Computed values

Within PBEsol, KNa₂YCl₆ (R3) is found to have a volume per atom of 27.9 Å^3/atom.